Calculated properties

Within DFT (r2SCAN), the neutral Ag vacancy (VAg) in Ag₂Ga₂SeS₃ (#5) (under silver-rich conditions) is found to have a formation energy of 0.93 eV. A neutral Ni vacancy in hexagonal SrNiO3 (P63/mmc) (Ni-rich) was studied in r2SCAN+U (remark: Another defect let the crystal relax to a form that is 13 meV per atom lower, so the crystal is unstable at 0 K, and these numbers are for the undistorted form), where its formation energy equals 4.18 eV. The neutral Mo vacancy (VMo) in Mo₁₅Se₁₉ (#167) (36f (0.01, 0.16, 0.71), under molybdenum-rich growth conditions) was studied in DFT (r2SCAN), where its formation energy equals 2.05 eV. The neutral Se vacancy (VSe) in B1 YSe (under selenium-rich conditions) was studied in DFT (r2SCAN), where its formation energy equals 4.19 eV. The neutral Cs vacancy (VCs) in Cs₂CaF₄ (#139) (under cesium-rich conditions) was studied in DFT (r2SCAN), where its formation energy equals 6.63 eV. Within DFT (r2SCAN), the neutral Sn vacancy (VSn) in cubic perovskite BaSnO₃ (under tin-rich conditions) is found to have a formation energy of 10.47 eV. Within r2SCAN+rVV10, the neutral Sc vacancy (VSc) in NiAs-type ScTe (under scandium-rich conditions) is found to have a formation energy of 0.47 eV. Within DFT (r2SCAN), the neutral O vacancy (VO) in La₂OSeF₂ (#166) (under oxygen-rich conditions) is found to have a formation energy of 6.62 eV. Within DFT (r2SCAN), the neutral O vacancy (VO) in Na₂Ba₂UO₂S₄ (#2) (under oxygen-rich conditions) is found to have a formation energy of 4.66 eV. The neutral Ti vacancy (VTi) in Cu3Au-type TiPt₃ (under titanium-rich conditions) was studied in DFT (r2SCAN), where its formation energy equals 2.66 eV. A neutral O vacancy in CaAl2O(BO3)2 (R-3c) (site 6a at 0 0 0.25, O-rich) was studied in DFT (r2SCAN), where its formation energy equals 5.91 eV. A neutral O vacancy in BaSrTi2O6 (I4mm) (site 4b at 0 0.5 0.01, O-rich) was studied in DFT (r2SCAN), where its formation energy equals 5.21 eV. Within DFT (r2SCAN), the neutral Cu vacancy (VCu) in WPt₆Cu₅ (#65) (Wyckoff position 2d at (0, 0, 0.5), in the Cu-rich limit) is found to have a formation energy of 0.89 eV. A neutral Si vacancy in CrB-type ScSi (Cmcm) (Si-rich) was studied in DFT (r2SCAN), where its formation energy equals 2.61 eV. Within DFT (r2SCAN), the neutral Co vacancy (VCo) in NiAs-type CoSb (#194) (under cobalt-rich conditions) is found to have a formation energy of 0.16 eV. The neutral O vacancy (VO) in La₂ZnO₄ (#62) (4c site (0.25, 0.25, 0.04), under O-rich conditions) was studied in DFT (r2SCAN), where its formation energy equals 4.51 eV.